At the GGA-PBE level, GaScSi2O7 [C2] shows a calculated Eg of 3.99 eV. According to rev-vdW-DF2, ZrHf3N4 [C2/m] (ε_[001] = -2%, uniaxial) has a calculated Eg of 0.00 eV.